DFT results

| Compound | Symmetry | Case | Functional | Remark | Result |
|---|---|---|---|---|---|
| gas-phase reaction SiH3(NsBu2) + NH3 → SiH3(NH2) + HNsBu2 | - | - | ωB97M(2)//PBE0-D3(BJ) | not checked against measurements | molar enthalpy of reaction, Δ_rH_m, at 298 K -4.7 kJ/mol |
| a Ga dangling bond (backed by three As) near the interface of Al2O3 on In0.5Ga0.5As(110) | - | 0.8 Å into the In0.5Ga0.5As from interface 2, the lower (110) face of In0.5Ga0.5As against Al2O3 | HSE06 | one site in one model | net spin moment, q = -1 0.00 μ_B; shortest interatomic distance from the Ga atom to a bonded neighbour, As, charge state -1 2.641 angstrom; IAO charge on the gallium atom (q = -1) -0.11 e |
| beta-Ga2O3 | C2/m | As on O's site, on the O site with 4 Ga neighbours at a mean 2.01 Å, net spin 0 μB at charge +5 and 1 μB at charge +4 | DD-r²SCAN | it has rearranged away from the named sites; the same atoms are lower as another defect; one charge is never the lowest (negative U); an unsure charge correction | configuration-coordinate difference ΔQ between the q = +5 and q = +4 equilibrium geometries 4.04 amu^½ Å; largest atomic displacement between the +5 and +4 charge states 0.30 angstrom |
| CH3CCH on the Si-terminated C49-TiSi2(021) surface (a < c < b) | - | - | optB88-vdW//rev-vdW-DF2 | the same calculation in rev-vdW-DF2 missed its lab check on binding energies | adsorption free energy in the harmonic approximation at 200 °C and 10 Pa -0.81 eV; adsorption free energy in the harmonic approximation at 300 °C and 10 Pa -0.54 eV; adsorption free energy in the harmonic approximation at 400 °C and 10 Pa -0.26 eV |